DFT results

Si₁₋ₓGeₓ (x = 0.3125)/Si₁₋ₓSnₓ (x = 0.0625) heterojunction, coherently strained to (110)-oriented Si₀.₆₈₇₅Ge₀.₃₁₂₅
functional: HSE06 + spin-orbit coupling
CBM of Si₀.₉₃₇₅Sn₀.₀₆₂₅ relative to Si₀.₆₈₇₅Ge₀.₃₁₂₅: -0.131 eV
VBM of Si₀.₆₈₇₅Ge₀.₃₁₂₅ relative to Si₀.₉₃₇₅Sn₀.₀₆₂₅: 0.0736 eV
calculated bandgap of Si₀.₆₈₇₅Ge₀.₃₁₂₅: 1.02 eV
calculated bandgap of Si₀.₉₃₇₅Sn₀.₀₆₂₅: 0.964 eV

Al0.4375Ga0.5625Sb/Al0.6875Ga0.3125As0.25Sb0.75 on GaSb(001)
functional: HSE06 + spin-orbit coupling
CBM of Al₀.₆₈₇₅Ga₀.₃₁₂₅As₀.₂₅Sb₀.₇₅ relative to Al₀.₄₃₇₅Ga₀.₅₆₂₅Sb: -0.0461 eV
VBM of Al₀.₄₃₇₅Ga₀.₅₆₂₅Sb relative to Al₀.₆₈₇₅Ga₀.₃₁₂₅As₀.₂₅Sb₀.₇₅: 0.201 eV
calculated bandgap of Al₀.₄₃₇₅Ga₀.₅₆₂₅Sb: 1.12 eV
calculated bandgap of Al₀.₆₈₇₅Ga₀.₃₁₂₅As₀.₂₅Sb₀.₇₅: 1.27 eV